DFT results

According to r2SCAN+rVV10, lanthanum- and hydrogen-doped tetragonal ZrO2 (space group P42/nmc) with La on 6.25% of the cation sites and H on 3.12% of the anion sites (fully relaxed, single Zr30La2O62H2 SQS) has a ρ of 6.077 g cm⁻³ and an effective polar phonon frequency of 207 1/cm.
At the r2SCAN+rVV10 on r2SCAN geometries level, an interstitial Ba atom in amorphous hydrogenated silicon carbonitride, a-SiCN:H, containing 39 at.% H (net charge +1, Fermi energy at midgap, cell average over ground-state sites) (remark: not checked against measurements; the glass is a bond-switching model; charge or spin leaves the guest in some cells; the glass settled further in some cells) shows a solution energy with respect to elemental bulk Ba of -0.47 eV and a solution energy with a gas-phase Ba atom as reference of -2.67 eV.
At the ωB97M-V with measured sublimation enthalpies level, the reaction RuCl2(CO)3(g) + 3 N2O(g) → Ru(s) + 3 CO2(g) + Cl2(g) + 3 N2(g) (remark: this method missed its lab check) shows a ΔH(298 K) of reaction of -8.92 eV.
According to GGA-PBEsol, the band of the O-H stretch of OH bonded to Si (one mode per cell) at the reacting site before the step O-SiH3* + H2O → O-SiH2(OH)* + H2 (earlier: SiH3(NiPr2) binds at O-H and loses NiPr2 as HNiPr2) on hydroxylated α-cristobalite SiO2(101) (single silanols, 4.9 OH/nm²) (simulation cell of 1.6 nm²) (remark: such values missed their lab check in r2SCAN+rVV10) has a harmonic frequency of 3564 1/cm.
At the r2SCAN+rVV10 level, Hf0.5Zr0.5O2 (Pca2₁) doped with Si at 6.25% of the cation sublattice ((111) film, biaxial strain ε = 0%, one quasi-random cation arrangement in a Hf15Zr15Si2O64 cell) shows a crystal volume per cation-sublattice site of 33.43 Å^3, an average polar anion displacement relative to the fluorite structure of 0.221 Å and a mean in-plane stress (tensile positive) of -0.7 GPa.
At the r2SCAN ΔSCF on r2SCAN+rVV10 geometries level, an F atom (in F3S; bonded to S; one of 3 alike) of reacted SF6 (split into F3S (on Rh) and 3 × F (on Rh)) on uncovered (111) face of rhodium (coverage = 1.01/nm2) (remark: not checked against measurements; other products may be lower) shows a BE(F 1s) + Φ(adsorbate-free surface) − BE(F 1s, F bonded to S in SF6 gas) of -3.77 eV, an initial-state contribution to the F 1s core-level shift relative to F bonded to S in gas-phase SF6, with the work function of the adsorbate-free surface added of -0.41 eV and a final-state component ΔE_final of the F 1s shift from F bonded to S in SF6 gas, after addition of the work function of the surface without adsorbate of -3.36 eV.
According to r2SCAN + T-matrix and Boltzmann transport, N_O in rutile tin dioxide (charge state -1, free-carrier scattering neglected, defect concentration 1 × 10²⁰ cm⁻³) (remark: this method missed its lab check on dopants that give free carriers; the defect's scattering is probably a little low) has a mean phonon relaxation rate due to defect scattering at 1.5 THz of 0.071 ns⁻¹, a mean phonon relaxation rate due to defect scattering at 2 THz of 0.27 ns⁻¹, a mean phonon relaxation rate due to defect scattering at 3 THz of 6.2 ns⁻¹, a mean phonon relaxation rate due to defect scattering at 4 THz of 15 ns⁻¹, a mean phonon relaxation rate due to defect scattering at 6 THz of 21 ns⁻¹ and a mean phonon relaxation rate due to defect scattering at 8 THz of 28 ns⁻¹.
At the rev-vdW-DF2 level, the reaction SiHI3* → SiHI2* + I* on Si-terminated TaSi2(10-12) (remark: not checked against measurements; the surface itself rearranges) shows a reaction energy E_rxn, non-interacting separate adsorbates of -1.55 eV.
According to rev-vdW-DF2, a parallel bilayer of HfS2 on H-MoTe2 midway between AbA BcA and AbA CaB stacking (atomic planes listed from the bottom, A/B/C for anions, layers strained to share one in-plane unit cell) (remark: not checked against measurements; rough, as the gap is nearly or fully closed; sensitive to the choice of valence shells) has a total energy relative to the AbA BcA stacking configuration of 29.77 meV per unit cell and a vertical separation between the closest atomic planes of neighboring layers of 3.321 Å.
According to HSE06 ΔSCF on r2SCAN+rVV10 geometries, a surface Hf atom (bonded to 5 O, and to O of the adsorbate; 0.9 Å below the adsorbate-free surface's top heavy atom; one of 2 alike) beside reacted EtOH (split into C2H5O (on Hf) and H (on O)) on clean monoclinic HfO2(001) slab (coverage = 0.95/nm2) (remark: its lab check passed, but had no case like this; the surface is metastable, as it has a lower form; its calibration, in a metal, may not carry over; other products may be lower; less sure for a transition metal in a compound) has a Hf 4f7/2 BE (vs. E_vac of the adsorbate-free surface, one-point calibration to experiment) of 22.15 eV.
At the LDA level, SrTiO3 (perovskite, 4 f.u. cell, 1 Ba in place of Sr) ((001) film, +2% epitaxial strain, Pm phase, pseudocubic setting a ≤ b) (remark: not checked against measurements; functionals give different space groups; for one orientation of the dopants; omits the quantum motion that keeps real SrTiO3 non-polar; includes local shifts around the defects) shows a mean polar displacement Δ_Ti along a of 0.114 Å, an average polar shift of Ti in the b direction of 0.113 Å and a c component of the average Ti polar displacement of 0.000 Å.
According to r²SCAN, an O atom (bonded to 2 In and 1 Zn; 2.93 Å from the defect) at an O vacancy (charge 0; the missing O was bonded to 1 In, 1 Ga and 2 Zn; nearest metals In at 1.5 Å, Ga at 1.8 Å, Zn at 2.2 Å, Zn at 2.7 Å and Ga at 3.5 Å) in amorphous InGaZnO4 (cooled at 3 K/ps) (remark: not checked against measurements; a learned potential made the glass; includes a lasting rearrangement of the glass; with the core hole its sign may differ) has an O 1s BE shift (initial state only) vs. mean O BE of the defect-free film of -0.55 eV and an initial-state ΔBE(O 1s) vs. the same atom without the defect of 0.26 eV.
At the harmonic transition-state theory on rev-vdW-DF2 level, the reaction TiCp(NH)Cl2* → Ti(HCl)CpNCl* on N/Ti-terminated TiN(100) (remark: this method missed its lab check on barriers; only an estimate, as no saddle converged) shows a log10 of the forward rate constant in s⁻¹ at 200 °C of -13.5, a log10 of the forward rate constant in s⁻¹ at 300 °C of -8.6, a log10 of the forward rate constant in s⁻¹ at 400 °C of -5.1 and a log10 of the reverse rate constant in s⁻¹ at 300 °C of 13.1.
At the r2SCAN+rVV10 level, the removal of one surface atom as ZrCl4(g) on initially bare monoclinic ZrO2 (-111) surface at a HCl coverage of 10.5 nm⁻² (cell area 1.33 nm²) (remark: not checked against measurements; a rebuilt layer, which a real surface needn't reach; an upper bound) shows a ΔE_rem (minimum over sites found, any ligands supplied by the surface) of 2.67 eV.
At the HSE06 (relaxed in HSE06) level, oxygen interstitial defect in amorphous In-Ga-Zn oxide of metal composition In:Ga:Zn = 1:1:4 (at a site where it rests at charge 0 as a peroxide ion, with O bonded to Zn at 2.03 Å, Zn at 2.10 Å, Zn at 2.11 Å, and O bonded to Zn at 1.96 Å, In at 2.26 Å) (remark: a learned potential made the glass; not checked against measurements, and a related check on crystals missed; one site in one model) shows an effective electron–electron correlation energy U of -0.78 eV.
According to HSE06 on r2SCAN geometries, a Ga atom (bonded to 4 O; 3.05 Å from the defect) at interstitial H (charge +1; as a hydroxyl; nearest metals In at 2.6 Å, In at 2.8 Å, In at 2.8 Å, In at 3.0 Å and Ga at 3.1 Å) in amorphous In-Ga-Zn oxide (In:Ga:Zn = 2:1:1) (remark: such values missed their lab check; a learned potential made the glass; the sign means little, as η is near 1) has a gallium-71 quadrupolar coupling C_Q of 23.4 MHz.
At the rev-vdW-DF2 level, the formation of B* and N* from BN* on the Si-terminated PtSi(011) slab (bulk lattice parameters b < a < c) (remark: the surface itself rearranges; the barrier may be far too high, as the path may not begin at the reactant's lowest pose) shows a B-N bond length in the transition state (breaking bond) of 2.19 Å, a rigid-slab imaginary frequency at the first-order saddle point, given as a positive number of 255 1/cm, a total net Bader charge of the adsorbed species in the TS geometry of -2.59 e and a zero-point energy correction to the forward activation energy of -0.05 eV.
At the RPBE//rev-vdW-DF2 level, CHOH(ads) → COH(ads) + H(ads) on RhAl(110) with mixed Al/Rh termination shows a reaction barrier measured from the adsorbed reactant of 0.75 eV.
According to r2SCAN ΔSCF, the O atom (of those within 4 Å) whose 1s level changes most at an O vacancy holding one H (charge +1) in amorphous In-Ga-Zn oxide (In:Ga:Zn = 3:1:2) (remark: not checked against measurements; a learned potential made the glass; some sites aren't minima in HSE06; some sites include a lasting rearrangement of the glass) has a 1σ spread of the O 1s core-level binding-energy shift over 19 sites of 0.41 eV.
According to r2SCAN+rVV10//rev-vdW-DF2, adsorbed CoF2 on Co/Si-terminated CoSi(100) (remark: the same calculation in rev-vdW-DF2 missed its lab check on binding energies; the energy of spin polarization is rev-vdW-DF2's; some starts fell apart, so it may be short-lived; the slab's lower magnetic state isn't used) has a harmonic free energy of adsorption at 10 Pa and 200 °C of -1.30 eV, a harmonic free energy of adsorption at 10 Pa and 300 °C of -1.03 eV and a harmonic free energy of adsorption at 10 Pa and 400 °C of -0.77 eV.
According to r²SCAN, self-trapped holes (a peroxide at charge +2) in amorphous Ga-Zn oxide (Ga:Zn = 2:1) (on atoms within a few Å of an O site at the top of the valence band, originally bonded to Zn at 1.86 Å, Zn at 1.87 Å, Zn at 1.90 Å, Fermi level at the conduction band minimum, against the perfect film) (remark: a learned potential made the glass; not checked against measurements, and a related check on crystals missed; one site in one model; the holes would rather be in the valence band) has a defect formation energy, q = +2 of 4.26 eV.
According to r2SCAN+rVV10, wurtzite ZnO with Cd on 4.17% of the cation sites (stress-free, one quasi-random Zn46Cd2O48 cell) has an average Bader charge of Zn of 1.29 e, an average Bader charge of Cd of 1.21 e and an average Bader charge of O of -1.29 e.
At the r2SCAN-D4//PBE0-D3(BJ) level, the gas-phase reaction Ni(CO)3(N2) → Ni(CO)3 + N2 (remark: this method missed its lab check) shows a bond strength as the dissociation enthalpy at T = 298 K of 50.6 kJ/mol.
According to r²SCAN, ZrO2 (polar orthorhombic Pca2₁) doped with Ca on 3.12% of the cation sublattice and charge-balanced by vacancies on 1.56% of O sites (film orientation (001), biaxial strain 0%, one Zr31CaO63 SQS, switching path: uniform, polar ↔ spacer layer swap) (remark: the same calculation in r2SCAN+rVV10 missed its lab check; real films switch at far lower fields) has an intrinsic switching field from the maximum slope of the energy path, forward of 8.0 MV/cm and an intrinsic coercive field from the maximum slope of the switching path, backward of 6.7 MV/cm.
At the HSE level, H at an interstitial site in amorphous Ga-Zn oxide (Ga:Zn = 1:1 at. ratio) (remark: a learned potential made the glass; not checked against measurements; leaves out levels buried in the valence band; some of its traps are shallow in r2SCAN, and may ionise in a larger cell) shows a standard deviation over sites of the filled Kohn-Sham defect level (charge -1, as a hydroxyl beside two trapped electrons) of 0.39 eV.
At the PBE0-D3(BJ) on r2SCAN+rVV10 geometries level, one Ar atom in a-SiN:H with 20 at.% H (Si44N62H26 model) (lowest-energy interstitial site of one cell, centre 2.19 Å from the nearest pristine host atom, shortest contact with the host Ar···H 2.46 Å) (remark: not checked against measurements; the glass is a bond-switching model) shows a gas insertion energy E_ins (w.r.t. the free gas, negative for binding) of 0.22 eV.
At the binary-encounter-Bethe (BEB) theory on Hartree-Fock orbitals with an ωB97M-V threshold level, gaseous AlMe2(NEt2) (name: (diethylamido)dimethylaluminium) (remark: not checked against measurements) shows a kiz (Maxwellian, Te = 2 eV) of 6.2e-16 m³/s, a kiz (Maxwellian, Te = 3 eV) of 4.5e-15 m³/s, a kiz (Maxwellian, Te = 5 eV) of 2.8e-14 m³/s and a kiz (Maxwellian, Te = 10 eV) of 1.5e-13 m³/s.
At the harmonic transition-state theory on RPBE//rev-vdW-DF2 level, the dissociation of adsorbed MoH(CO)3 into adsorbed Mo(CO)3 and H on Mo(110) shows a log10 of the forward rate constant in s⁻¹ at 200 °C of 10.5, a log10 of the forward rate constant in s⁻¹ at 300 °C of 11.0, a log10 of the forward rate constant in s⁻¹ at 400 °C of 11.4 and a log10 of the reverse reaction rate per site in s⁻¹ at unit coverages and 300 °C of 6.5.
According to r2SCAN+rVV10, the ligand transfer F* + HCl → Cl* + HF, which hands Cl to a top Al atom (originally bonded to 5 F) on amorphous AlF3 (cell area 1.39 nm²) (remark: one site of one small amorphous model) has a net Bader charge on the reacting Al atom at the saddle point of 2.63 e, a net Bader charge on the reacting F atom at the saddle point of -0.79 e, a net Bader charge on the reacting H atom at the saddle point of 0.56 e and a net Bader charge on the reacting Cl atom at the saddle point of -0.62 e.
At the RPBE on r2SCAN geometries level, Cu on Ta's site in Ta4N5 (I4/m) (remark: not checked against measurements) shows a dissolution energy of Cu with elemental bulk Cu and Ta as reference states of 3.28 eV.
According to r2SCAN+rVV10//rev-vdW-DF2, a layer of adsorbed (CH3)3CN on Mo/Si-terminated tetragonal MoSi2(110) (A = 1.25 nm²) (remark: not checked against measurements; a forced packing, past saturation) has an average formation energy ΔE_form per adsorbed species at 4.0 adsorbates/nm², with gaseous CH4, NH3 and H2 as references of 2.63 eV.
According to transition-state theory on rev-vdW-DF2//r2SCAN+rVV10, the reaction HfCp(NMe2)3 → C11H22HfN3* + H* (by C-H scission; HfCp(NMe2)3 = (cyclopentadienyl)tris(dimethylamido)hafnium) at a full inhibitor layer of 3-hexyne (bound by hexyne → C6H9* + ½ H2; 2.7 per nm²) on bare Cu(111) (1.48 nm² cell, gas at 10 Pa) (remark: not checked against measurements; a product has no bond to the surface, and might desorb; an unconfirmed saddle; the inhibitors move aside, over an unknown barrier; with estimated vibrations) has a log10 of the backward rate constant (s⁻¹) at 250 °C of 10.4.